revTPSS predicts that YGe$_{2}$ [P6/mmm] has a N(E$_{F}$) of 0.457 states/eV per atom and a mean Fermi velocity ⟨v$_{F}$⟩ of 7.331 10⁵ m/s.
PBE gives WReO$_{6}$ [P4/mmm] a N(E$_{F}$) of 0.161 states/eV per atom, a Hill-averaged shear modulus G$_{H}$ of 127.2 GPa, a Hill-averaged Young's modulus of 323.8 GPa, a single-crystal elastic constant C11 of 621.6 GPa, a single-crystal elastic constant C12 of 46.90 GPa and a single-crystal elastic constant C13 of 46.84 GPa.
PBEsol predicts that Y$_{2}$CoTiO$_{6}$ [Fm$\bar{3}$m] (constrained to the La$_{2}$CoTiO$_{6}$ lattice) has a N(E$_{F}$) of 0.240 states/eV per atom, a spin polarization near the Fermi level of 86.65 % and a maximum local spin moment of 0.813 μ_B.
PBE+D3(BJ) gives CuTa$_{2}$P$_{3}$F$_{3}$ [Cm] (remark: doubtful) a N(E$_{F}$) of 0.341 states/eV per atom.
Experimentally, Ru (P63/mmc) has a shear modulus of 172 GPa and a Young's modulus of 414 GPa (static). LDA gives elemental ruthenium [Fm$\bar{3}$m] a N(E$_{F}$) of 1.024 states/eV per atom, a mean Fermi velocity ⟨v$_{F}$⟩ of 7.082 10⁵ m/s, a Hill-averaged shear modulus G$_{H}$ of 215.4 GPa, a Hill-averaged Young's modulus of 539.3 GPa, a single-crystal elastic constant C11 of 551.9 GPa and a single-crystal elastic constant C12 of 267.4 GPa.
r2SCAN predicts that AuHgPb8 [C222] (remark: doubtful) has a N(E$_{F}$) of 0.412 states/eV per atom.
LDA predicts that 1T-zirconium(IV) telluride has a N(E$_{F}$) of 0.356 states/eV per atom, a mean Fermi velocity ⟨v$_{F}$⟩ of 5.489 10⁵ m/s, a Hill-averaged shear modulus G$_{H}$ of 24.72 GPa, a Hill-averaged Young's modulus of 60.08 GPa, a single-crystal elastic constant C11 of 83.29 GPa and a single-crystal elastic constant C12 of 18.60 GPa.
PBE+D3(BJ) predicts that VSSe [P3m1] (remark: doubtful) has a N(E$_{F}$) of 0.679 states/eV per atom and a maximum local spin moment of 0.395 μ_B.
PBE gives Au4PbSnP4 [Amm2] (at 4 GPa) a N(E$_{F}$) of 0.343 states/eV per atom.
PBEsol predicts that MnCoNi$_{6}$ [P4/mmm] (remark: doubtful) has a N(E$_{F}$) of 1.102 states/eV per atom.
r2SCAN predicts that TiSiTe$_{2}$ [Pmm2] (P = 4.5 GPa) has a N(E$_{F}$) of 0.462 states/eV per atom.
PBE gives Co$_{2}$ZrSi$_{2}$ [I4/mmm] a N(E$_{F}$) of 0.475 states/eV per atom.
PBE gives hafnium(III) nitride [P6$_{3}$/mmc] (-1% isotropic strain within the (0001) plane) a N(E$_{F}$) of 0.290 states/eV per atom, an energy difference ΔE with respect to the unstrained lattice of 4.833 meV/atom and an avg. in-plane stress (+ = tension) of -6.303 GPa.
LDA gives Pb$_{2}$HfTaO$_{6}$ [Fm$\bar{3}$m] a N(E$_{F}$) of 0.437 states/eV per atom.
PBE gives rutile tungsten(IV) oxide a N(E$_{F}$) of 0.241 states/eV per atom.
PBE gives RuO2 [I41/amd] a N(E$_{F}$) of 0.686 states/eV per atom.
LAK predicts that HfMo$_{3}$N$_{4}$ [P4/mmm] has a N(E$_{F}$) of 0.674 states/eV per atom.
optB88-vdW gives Mn$_{3}$Pd$_{3}$AsP$_{2}$ [P$\bar{6}$2m] a N(E$_{F}$) of 0.632 states/eV per atom, a spin polarization near the Fermi level of -11.85 % and a maximum local spin moment of 3.564 μ_B.
PBE predicts that IrPtSi2 [Pmn21] (on the lattice of IrNiSi2) has a N(E$_{F}$) of 0.123 states/eV per atom.
PBEsol predicts that AlVRe$_{2}$ [F$\bar{4}$3m] (uniaxial strain ∥ [001]: -1.5%) has a N(E$_{F}$) of 0.929 states/eV per atom, a mean Fermi velocity ⟨v$_{F}$⟩ of 3.729 10⁵ m/s, an energy difference ΔE with respect to the unstrained lattice of 1.135 meV/atom and a uniaxial stress (tension positive) of -1.713 GPa.
PBE predicts that V$_{2}$CO [R$\bar{3}$m] (+1% isotropic strain within the (0001) plane) has a N(E$_{F}$) of 0.539 states/eV per atom, a mean Fermi velocity ⟨v$_{F}$⟩ of 3.972 10⁵ m/s and an avg. in-plane stress (+ = tension) of 4.636 GPa.
PBE gives rutile molybdenum(IV) oxide [P4$_{2}$/mnm] a N(E$_{F}$) of 0.235 states/eV per atom, a spin polarization near the Fermi level of 85.18 %, a Hill-averaged shear modulus G$_{H}$ of 94.19 GPa, a Hill-averaged Young's modulus of 249.0 GPa, a single-crystal elastic constant C11 of 276.3 GPa and a single-crystal elastic constant C12 of 207.0 GPa.
RPBE predicts that NbMo [Cmmm] has a N(E$_{F}$) of 0.627 states/eV per atom and a mean Fermi velocity ⟨v$_{F}$⟩ of 7.660 10⁵ m/s.
PBE+D3(BJ) predicts that ScSbSeTe$_{2}$ [R3m] has a N(E$_{F}$) of 0.010 states/eV per atom.
revPBE predicts that Ga2NP [P3m1] (+3% biaxial strain in the (0001) plane, other dimensions held) has a N(E$_{F}$) of 0.088 states/eV per atom.
r2SCAN predicts that TaZrSi$_{2}$ [R$\bar{3}$m] (constrained to the TaNbSi$_{2}$ lattice) has a N(E$_{F}$) of 0.537 states/eV per atom and a mean Fermi velocity ⟨v$_{F}$⟩ of 5.340 10⁵ m/s.
optB88-vdW predicts that C15 TaV2 [Fd-3m] has a N(E$_{F}$) of 1.898 states/eV per atom.
r2SCAN+rVV10 gives Li$_{2}$PdIn [F$\bar{4}$3m] a N(E$_{F}$) of 0.355 states/eV per atom and a mean Fermi velocity ⟨v$_{F}$⟩ of 9.323 10⁵ m/s.
PBEsol predicts that YTaC2 [R-3m] has a N(E$_{F}$) of 0.168 states/eV per atom, a mean Fermi velocity ⟨v$_{F}$⟩ of 5.666 10⁵ m/s, a Hill-averaged shear modulus G$_{H}$ of 161.9 GPa, a Hill-averaged Young's modulus of 391.7 GPa, a single-crystal elastic constant C11 of 433.9 GPa and a single-crystal elastic constant C12 of 105.4 GPa.
r2SCAN+rVV10 gives vanadium(IV) sulfide [P$\bar{3}$m1] (+1.2% isotropic strain within the (0001) plane) a N(E$_{F}$) of 0.899 states/eV per atom, a mean Fermi velocity ⟨v$_{F}$⟩ of 2.735 10⁵ m/s, an energy difference ΔE with respect to the unstrained lattice of 2.978 meV/atom and an avg. in-plane stress (+ = tension) of 2.330 GPa.
PBE gives FePdAgIn [F$\bar{4}$3m] (P = 2 GPa) a N(E$_{F}$) of 0.629 states/eV per atom, a mean Fermi velocity ⟨v$_{F}$⟩ of 4.342 10⁵ m/s, a spin polarization near the Fermi level of -49.05 % and a maximum local spin moment of 2.985 μ_B.
PBE+D3 gives Ag$_{5}$As [R32] a N(E$_{F}$) of 0.243 states/eV per atom.